Relaxed structures from a DFT study of the Si vacancy on Si-terminated C11b MoSi2(101)

They can include metastable forms and reference structures, such as a clean host or a free molecule. Learned potentials proposed many of the starting structures, and made any amorphous part.

A slab (Mo24Si55), relaxed in r2SCAN with the first 32 atoms held:
79
Lattice="6.4036 -8.4484 0 6.4036 8.4484 0 0 0 24" pbc="T T F"
Si 3.202 -2.382 6.5
Si 6.404 -2.382 6.5
Si 9.605 -2.382 6.5
Si 1.601 1.842 6.5
Si 4.803 1.842 6.5
Si 8.004 1.842 6.5
Si 11.206 1.842 6.5
Si 6.404 6.066 6.5
Si 4.803 -4.223 7.476
Si 8.004 -4.223 7.476
Si 0 0.001 7.476
Si 3.202 0.001 7.476
Si 6.404 0.001 7.476
Si 9.605 0.001 7.476
Si 4.803 4.225 7.476
Si 8.004 4.225 7.476
Mo 6.404 -6.022 8.47
Mo 1.601 -1.797 8.47
Mo 4.803 -1.797 8.47
Mo 8.004 -1.797 8.47
Mo 11.206 -1.797 8.47
Mo 3.202 2.427 8.47
Mo 6.404 2.427 8.47
Mo 9.605 2.427 8.47
Si 3.202 -3.596 9.463
Si 6.404 -3.596 9.463
Si 9.605 -3.596 9.463
Si 1.601 0.628 9.463
Si 4.803 0.628 9.463
Si 8.004 0.628 9.463
Si 11.206 0.629 9.463
Si 6.404 4.853 9.463
Si 4.806 -5.414 10.433
Si 8.009 -5.413 10.442
Si 3.202 -1.192 10.436
Si 6.404 -1.189 10.436
Si 9.605 -1.19 10.436
Si 4.798 3.035 10.442
Si 8.001 3.034 10.433
Si 6.403 7.26 10.436
Mo 6.405 -7.224 11.421
Mo 4.805 -2.999 11.414
Mo 8.006 -2.998 11.414
Mo 3.202 1.227 11.411
Mo 6.402 1.225 11.421
Mo 9.605 1.222 11.413
Mo 8.002 5.449 11.414
Mo 4.801 5.451 11.415
Si 6.408 -4.805 12.438
Si 1.604 -0.568 12.435
Si 4.799 -0.568 12.435
Si 7.998 -0.576 12.437
Si 11.213 -0.576 12.437
Si 6.399 3.644 12.438
Si 9.605 3.65 12.419
Si 3.202 3.635 12.474
Si 3.202 -2.377 13.419
Si 6.415 -2.402 13.425
Si 9.605 -2.394 13.406
Si 8.007 1.82 13.412
Si 11.204 1.82 13.412
Si 6.392 6.046 13.425
Si 1.646 1.854 13.453
Si 4.757 1.854 13.453
Mo 6.41 -8.387 14.336
Mo 4.787 -4.163 14.32
Mo 7.987 -4.143 14.301
Mo 3.202 0.013 14.308
Mo 6.397 0.061 14.336
Mo 9.605 0.064 14.334
Mo 4.821 4.306 14.301
Mo 8.021 4.285 14.32
Si 6.346 -5.934 15.19
Si 1.577 -1.717 15.215
Si 4.827 -1.717 15.215
Si 8.027 -1.724 15.224
Si 11.184 -1.724 15.224
Si 6.461 2.515 15.19
Si 9.605 2.522 15.223
